{"formula": "Al3Cu2CoZrHf2", "sg": "Amm2", "case": "(010) facet, 22.3-Å-thick slab", "xc": "r2SCAN", "work function φ [eV]": 3.5}
{"formula": "AlIn2Sb3", "sg": "Cm", "case": "(010) facet, 5.8-Å-thick slab", "xc": "HSE06", "work function φ [eV]": 4.3}